According to ωB97X-D3(BJ), the formation of Ga(N(CH₃)₂)(C₂H₅)₂ and SiH₃CH₂CH₃ from Ga(C₂H₅)₃ and SiH₃N(CH₃)₂ by gas-phase ligand exchange has a Ga-N distance (new bond, first product) of 1.83 Å, a Ga–N Mayer bond order in the first product (new bond) of 1.13, a Ga Hirshfeld charge (first product) of 0.49 e, a Si-C bond length in the second product (bond formed by the reaction) of 1.87 Å, a MBO(Si–C) for the new bond in the second product of 1.06 and a partial atomic charge of silicon in the second product (Hirshfeld method) of 0.30 e.